Calculations on MoO2Cl2 adsorbed on TiN(111), with a full layer of F in the places of the next N (0.93 nm² cell) with rev-vdW-DF2//r2SCAN+rVV10 (remark: not checked against measurements; includes a rearrangement of the surface) yield a molecular adsorption energy (negative if bound) of -0.08 eV. With RPBE//r2SCAN+rVV10, we obtain for triisobutylaluminium adsorbed on clean Cu(111) (1.48 nm² periodic slab model) (remark: not checked against measurements) a molecular adsorption energy (negative if bound) of 1.04 eV. With optB88-vdW//r2SCAN+rVV10, we obtain for H2O adsorbed on a full inhibitor layer of acetylacetone (enol) (bound by Hacac → C5H7O2* + ½ H2; 2.4 per nm²) on clean Pt(111) (1.67 nm² periodic slab model) (remark: r2SCAN+rVV10 missed its lab check on layers' densities and losses) a molecular adsorption energy (negative if bound) of -0.39 eV. Calculations on HfCl4 adsorbed on a full inhibitor layer of (dimethylamino)trimethylsilane (bound by SiMe3(NMe2) → SiC5H14N* + ½ H2; 2.2 per nm²) on clean Ru(10$\bar{1}$0) (0.92 nm² periodic slab model) with r2SCAN+rVV10 (remark: not checked against measurements; it binds more strongly between the inhibitors; r2SCAN+rVV10's magnetism here may be an artefact) yield a molecular adsorption energy (negative if bound) of -0.94 eV. Calculations on tricarbonyl(trimethylenemethane)ruthenium adsorbed on dimerized Si(100)-(2×1) slab bearing one NH$_{2}$ per dimer along one side of the row and one H per dimer along the other (1.18 nm² periodic slab model) with rev-vdW-DF2//r2SCAN+rVV10 (remark: not checked against measurements) yield a molecular adsorption energy (negative if bound) of -0.47 eV. With HSE06-D3(BJ)//r2SCAN+rVV10, we obtain for H2 adsorbed on a full inhibitor layer of bis(dimethylamino)dimethylsilane (bound by SiMe2(NMe2)2 + H* → SiC4H12N* + C2H7N; 2.8 per nm²) on wurtzite CoO(0001) with 5.7 bridging OH per nm² (a model of native cobalt oxide) (1.40 nm² periodic slab model) (remark: r2SCAN+rVV10 missed its lab check on layers' densities and losses) a molecular adsorption energy (negative if bound) of -0.07 eV. With rev-vdW-DF2//r2SCAN+rVV10, we obtain for dicobalt hexacarbonyl tert-butylacetylene adsorbed on clean Co(0001) (1.47 nm² periodic slab model) (remark: this method missed its lab check on desorption) a molecular adsorption energy (negative if bound) of -4.37 eV. With ωB97M-V//r2SCAN+rVV10, we obtain for bis(ethylcyclopentadienyl)ruthenium adsorbed on a full inhibitor layer of bis(dimethylamino)dimethylsilane (bound by SiMe2(NMe2)2 + H* → SiC4H12N* + C2H7N; 1.7 per nm²), less one molecule per cell, on amorphous HfO$_{2}$ film surface with an areal OH density of 6.7/nm² (1.19 nm² periodic slab model) (remark: not checked against measurements; one patch of a glass that a learned potential made) a molecular adsorption energy (negative if bound) of -1.44 eV. With optB88-vdW//r2SCAN+rVV10, we obtain for MoCl5 adsorbed on a full inhibitor layer of acetic acid (bound by AcOH + OH* → C2H3O2* + H2O; 3.4 per nm²), less one molecule per cell, on W native oxide, modeled as a-WO$_{3}$ with 4.1 OH/nm² (1.46 nm² periodic slab model) (remark: not checked against measurements; one patch of a glass that a learned potential made) a molecular adsorption energy (negative if bound) of -1.15 eV. Calculations on MoCl5 adsorbed on a full inhibitor layer of pinacolborane (bound by HBpin + H* → BC6H12O2* + H2; 2.7 per nm²) on amorphous Al2O3 with 7.2 OH per nm² (1.11 nm² cell) with optB88-vdW//r2SCAN+rVV10 (remark: not checked against measurements; one patch of a glass that a learned potential made; the slab has a lower form) yield a molecular adsorption energy (negative if bound) of -0.89 eV. Calculations on TiI4 adsorbed on a full inhibitor layer of (dimethylamino)trimethylsilane (bound by SiMe3(NMe2) + H* → SiC3H9* + C2H7N; 0.7 per nm²) on SiOCH, modeled as methylated amorphous SiO$_{2}$ with 2.8 Si-CH$_{3}$ and 1.4 OH per nm² (1.45 nm² periodic slab model) with ωB97M-V//r2SCAN+rVV10 (remark: not checked against measurements; one patch of a glass that a learned potential made; the slab may have a lower form) yield a molecular adsorption energy (negative if bound) of -0.72 eV. With optB88-vdW//r2SCAN+rVV10, we obtain for tris(methylcyclopentadienyl)yttrium adsorbed on amorphous Si3N4 with 4.3 NH2 and 4.3 NH per nm² (1.16 nm² cell) (remark: not checked against measurements; one patch of a glass that a learned potential made; the reference surface relaxed to a lower form; the slab has a lower form) a molecular adsorption energy (negative if bound) of -1.72 eV. With rev-vdW-DF2//r2SCAN+rVV10, we obtain for MoOCl4 adsorbed on a full inhibitor layer of aniline (bound by aniline → C6H6N* + ½ H2; 2.7 per nm²) on clean W(110) (1.48 nm² periodic slab model) (remark: not checked against measurements; the inhibitors move aside, over an unknown barrier) a molecular adsorption energy (negative if bound) of -2.80 eV. Calculations on MoOCl4 adsorbed on amorphous InGaZnO$_{4}$ film surface with an areal OH density of 6.9/nm² (1.16 nm² periodic slab model) with optB88-vdW//r2SCAN+rVV10 (remark: not checked against measurements; includes a rearrangement of the surface; one patch of a glass that a learned potential made; the adsorbed molecule has a nearly broken bond; the slab has a lower form) yield a molecular adsorption energy (negative if bound) of -2.40 eV. Calculations on Si3H8 adsorbed on Si$_{0.5}$Ge$_{0.5}$(100)-(2×1):Cl (1 Cl per dimer atom) (1.22 nm² periodic slab model) with rev-vdW-DF2//r2SCAN+rVV10 (remark: not checked against measurements; one random arrangement of the alloy) yield a molecular adsorption energy (negative if bound) of -0.32 eV. With optB88-vdW//r2SCAN+rVV10, we obtain for MoCl5 adsorbed on a full inhibitor layer of 1-hexene (bound by BuCHCH2 → BuCHCH2*; 3.3 per nm²), less one molecule per cell, on clean Mo(110) (1.54 nm² periodic slab model) (remark: not checked against measurements; the inhibitors move aside, over an unknown barrier) a molecular adsorption energy (negative if bound) of -6.00 eV. Calculations on H2 adsorbed on disordered RuO2 layer on Ru(0001), with 3.8 OH per nm² (a model of ruthenium's native oxide), carrying the product of MoCl5 → MoCl4* + Cl* (1.57 nm² periodic slab model) with optB88-vdW//r2SCAN+rVV10 (remark: not checked against measurements; a structure isn't fully relaxed; its electronic state is in doubt; one patch of a glass that a learned potential made; the precursor's own reaction is doubtful) yield a molecular adsorption energy (negative if bound) of -0.07 eV. Calculations on HfCl4 adsorbed on a full inhibitor layer of 3-hexyne (bound by hexyne → C6H9* + ½ H2; 3.2 per nm²), less one molecule per cell, on bare cubic TaN(100), distorted (1.54 nm² periodic slab model) with rev-vdW-DF2//r2SCAN+rVV10 (remark: not checked against measurements; includes a rearrangement of the surface; it binds more strongly between the inhibitors; its electronic state is in doubt; the ideal slab's distortion is peculiar to this cell) yield a molecular adsorption energy (negative if bound) of -0.96 eV. Calculations on H2 adsorbed on a-Ta$_{2}$O$_{5}$ with 4.7 OH nm⁻², bearing O-Ru(C$_{5}$H$_{5}$)* from O-H* + RuCp2 → O-Ru(C$_{5}$H$_{5}$)* + CpH (1.27 nm² periodic slab model) with HSE06-D3(BJ)//r2SCAN+rVV10 (remark: not checked against measurements; a bond of the adsorbed molecule is much longer than in the gas; one patch of a glass that a learned potential made; the reference surface relaxed to a lower form; the slab has a lower form) yield a molecular adsorption energy (negative if bound) of -0.51 eV.